Computed values

At the PBEsol+D3(BJ) level, BeSiAs2 (Pna2_1) shows a hole effective mass m_h* harmonically averaged over directions of 0.278 m_e.
At the mTASK level, Ba2SrZnS4 (Cmmm) (remark: doubtful) shows a hole effective mass m_h* harmonically averaged over directions of 0.652 m_e.
According to DFT-PBEsol, TlPtHfLi (F-43m) has a hole effective mass m_h* harmonically averaged over directions of 0.500 m_e, a G_VRH of 58.52 GPa, an aggregate Young's modulus Y (VRH) of 153.6 GPa, a C11 of 176.5 GPa and a C12 of 116.4 GPa.
At the DFT-r2SCAN level, CuAuRb2Se2 (C2/m) shows a hole effective mass m_h* harmonically averaged over directions of 0.449 m_e.
According to rVV10, Zr2TiHfS6Se2 (Cm) has a hole effective mass m_h* harmonically averaged over directions of 0.632 m_e, a G_VRH of 22.50 GPa, an aggregate Young's modulus Y (VRH) of 56.45 GPa, a maximum phonon frequency at Γ (simulation cell) of 320.0 cm^-1 and a ν_VRH of 0.255.
At the DFT-r2SCAN level, Pt2TiZrSi2 (P-4m2) shows a hole effective mass m_h* harmonically averaged over directions of 0.570 m_e.
According to DFT-r2SCAN, Sn2SrBa3S8 (C2) has a hole effective mass m_h* harmonically averaged over directions of 0.788 m_e, a maximum phonon frequency at Γ (simulation cell) of 354.7 cm^-1 and a formation energy referenced to the Ama2 phases of Sr2SnS4 and Ba2SnS4 of -1.281 meV per atom.
According to GFN1-xTB (tight binding), TiGe3C4 (P3m1) has a hole effective mass m_h* harmonically averaged over directions of 0.828 m_e, a G_VRH of 81.37 GPa, an aggregate Young's modulus Y (VRH) of 208.4 GPa, a C11 of 295.8 GPa and a C12 of 105.8 GPa.
At the DFT-r2SCAN level, MoCs2OBr5 (I4mm) shows a hole effective mass m_h* harmonically averaged over directions of 2.433 m_e and a largest on-site spin moment of 0.475 Bohr magnetons.
According to GAM, Pb7S5Se2 (R3m) has a hole effective mass m_h* harmonically averaged over directions of 0.946 m_e.
At the DFT-r2SCAN level, AlGaInAs3 (P6_3mc) shows a hole effective mass m_h* harmonically averaged over directions of 0.164 m_e.
At the TASK level, MgCdSeTe (I2_12_12_1) shows a hole effective mass m_h* harmonically averaged over directions of 0.483 m_e.
At the TASK level, RbRhS2 (R-3m) shows a hole effective mass m_h* harmonically averaged over directions of 1.157 m_e.
At the MVS level, GaAl4NAs4 (I-4) shows a hole effective mass m_h* harmonically averaged over directions of 0.788 m_e.
According to DFT-r2SCAN, WCaSe4 (I4_1/a) has a hole effective mass m_h* harmonically averaged over directions of 1.043 m_e.
At the DFT-PBEsol level, Al2InScO6 (P-3m1) shows a hole effective mass m_h* harmonically averaged over directions of 1.566 m_e, a G_VRH of 96.96 GPa, an aggregate Young's modulus Y (VRH) of 250.5 GPa, a C11 of 310.9 GPa and a C12 of 150.3 GPa.
At the DFT-r2SCAN level, Hg3Zn3Se2S4 (Cm) shows a hole effective mass m_h* harmonically averaged over directions of 0.241 m_e.
According to DFT-r2SCAN, Ca5Te3SSe (Cm) has a hole effective mass m_h* harmonically averaged over directions of 0.390 m_e.
At the r2SCAN+D4 level, ZnHg2Cd2S5 (R3m) shows a hole effective mass m_h* harmonically averaged over directions of 0.254 m_e.
At the vdW-DF-cx level, Zn2Cd3S4Te (R3m) shows a hole effective mass m_h* harmonically averaged over directions of 0.277 m_e.
At the rVV10 level, Zn2P2Se5S (P1) (remark: doubtful) shows a hole effective mass m_h* harmonically averaged over directions of 0.661 m_e.
At the r2SCAN+D3(BJ) level, MgAcSiBr (R-3m) shows a hole effective mass m_h* harmonically averaged over directions of 0.716 m_e.
According to DFT-PBEsol, CuYSe2 (R-3m) has a hole effective mass m_h* harmonically averaged over directions of 0.447 m_e, a C11 of 58.19 GPa, a C12 of 27.60 GPa, a C13 of 46.44 GPa and a C33 of 160.1 GPa.
At the r2SCAN+D3(BJ)-ATM level, LaHfNbO6 (P-31c) shows a hole effective mass m_h* harmonically averaged over directions of 1.880 m_e.
According to DFT-PBEsol, BiScS3 (P2_1/m) has a hole effective mass m_h* harmonically averaged over directions of 0.613 m_e, a G_VRH of 17.46 GPa, an aggregate Young's modulus Y (VRH) of 44.96 GPa, a ν_VRH of 0.288, a longitudinal acoustic velocity (polycrystalline average) of 3.539 km/s and a polycrystalline transverse sound velocity of 1.932 km/s.
At the DFT (LDA) level, Rb4SSe (R-3m) (remark: doubtful) shows a hole effective mass m_h* harmonically averaged over directions of 2.611 m_e.
According to DFT-PBEsol, Rb6Au4BrCl (I4/mmm) has a hole effective mass m_h* harmonically averaged over directions of 0.269 m_e, a G_VRH of 9.44 GPa, an aggregate Young's modulus Y (VRH) of 23.86 GPa, a C11 of 29.28 GPa and a C12 of 9.39 GPa.
According to rev-vdW-DF2, AuPS2 (Pm) (remark: doubtful) has a hole effective mass m_h* harmonically averaged over directions of 0.850 m_e.
At the r2SCAN+D3(BJ)-ATM level, PtNaPS4 (I4/mcm) shows a hole effective mass m_h* harmonically averaged over directions of 1.356 m_e and a maximum phonon frequency at Γ (simulation cell) of 578.2 cm^-1.
According to DFT-r2SCAN, Sn2Pb2SeTe3 (R3m) has a hole effective mass m_h* harmonically averaged over directions of 0.103 m_e.
According to r2SCAN+rVV10, NiCo3F4Br4 (Cm) (remark: doubtful) has a hole effective mass m_h* harmonically averaged over directions of 5.726 m_e.
At the DFT-PBEsol level, AlScSi2O7 (C2) (remark: doubtful) shows a hole effective mass m_h* harmonically averaged over directions of 2.726 m_e.